Crystal; System; Method; Remark; Energy change from the stoichiometric interface, relative to H₂ at 0 K, uncorrected [eV per H added]
a shorted capacitor of wurtzite Al0.67Sc0.33N (0001) between Ti-ended TiN(111) electrodes; 8 cation planes thick, ordered alloy with zigzag chains of the rarer cation, rock-salt TiN strained to fit the film, abrupt single-domain model, with 1/3 H added for each outermost cation at its top interface, polarized away from the top interface; PBEsol on r2SCAN+rVV10 geometries; "not checked against measurements; the electrode is strained by up to 5.6%; includes any change in the interface's reconstruction"; -0.32
short-circuited Ru(0001)/Pca2_1-ZrO₂(111)/Ru(0001) heterostructure; 6 cation planes thick, hcp Ru strained to fit the film, abrupt single-domain model, polarization counted from cubic fluorite, with 1/2 H added for each outermost cation at its top interface, polarized toward the top interface; LDA on r2SCAN+rVV10 geometries; "not checked against measurements; includes any change in the interface's reconstruction"; -0.72